Simulation summary

the CsCl-type NiAl Σ3 (112)[1-10] symmetric tilt boundary with Mo replacing Al (segregant areal density 1.24 nm^-2) was studied in GGA-PBEsol (remark: not checked against measurements), where its E_seg at the most stable site vs. the same site type in bulk NiAl (negative if bound) equals -0.23 eV.